When Si_Zn in zinc tungsten oxide in P2/c, #13 (1 in every 4 substituted) is calculated with WC, the net spin magnetic moment per cell is 1.959 Bohr magnetons and the largest local spin magnetic moment μ_spin is 0.601 Bohr magnetons.
We ran mBJ on Bi_Se in zincblende beryllium selenide (1 in every 27 substituted) and found that its net spin magnetic moment per cell is 1 Bohr magnetons and its largest local spin magnetic moment μ_spin is 0.459 Bohr magnetons.